We ran r2SCAN+rVV10 on Tl2TiO3 in Pnma, no. 62 and found that its shear modulus is 16 GPa and its E-modulus is 42 GPa.